Formula  Symmetry  Functional  Result
trigonal Na2Pb2Ge2O7  P-3  r²SCAN with spin–orbit coupling  r²SCAN bandgap including SOC 3.05 eV
monoclinic GaV2O5  C2/c  r²SCAN+U shifted to the HSE06 gap  calculated E_onset − Eg 0.10 eV; photon energy at which the direct absorption coefficient reaches 10 μm⁻¹ 2.17 eV; α_dir(589 nm) 3.6 per μm; maximum theoretical PV efficiency for a 0.5-micrometer-thick absorber (direct absorption only) 19.5 %
monoclinic TlSb3S5  P21/c  HSE  calculated smallest valence-to-conduction band separation at the same k-point 2.15 eV; calculated band gap in the presence of spin-orbit coupling 2.07 eV; calculated minimum direct band gap with spin-orbit coupling 2.09 eV
Pa2NiSi3  Pmm2  r²SCAN  worst-axis resistivity scaling figure of merit ρ0 × λ 26.0 ×10⁻¹⁶ Ω m²
rhombohedral LuNb3(PO4)6  R3  r²SCAN  formation energy from the elements -2.72 eV atom⁻¹
C9H11Cl3N2O5  P-1  HSE  calculated smallest valence-to-conduction band separation at the same k-point 3.83 eV; calculated band gap in the presence of spin-orbit coupling 3.83 eV
orthorhombic Y2TiO5  Pnma  r²SCAN shifted to the HSE06 gap  n (E ∥ a, λ = 589 nm) 2.00; refractive index at 589 nm for light polarized along b 1.99; refractive index along the c axis at 589 nm 2.01
orthorhombic KPSeS2  Immm  r²SCAN+rVV10  energy above hull (E_hull) 12 meV per atom; E_coh per atom 3.39 eV atom⁻¹; crystallographic density Dx 2.69 g/cm3